Calculated properties

## calcium gold oxide (CaAuO2) [Cmmm, no. 65]
r²SCAN results
remark: doubtful: two programs disagree under PBEsol
average nearest-neighbor distance: 2.157 angstrom

## Ta2Mo3 intermetallic [I4/mmm, no. 139]
r²SCAN results
volume: 16.4 A^3/atom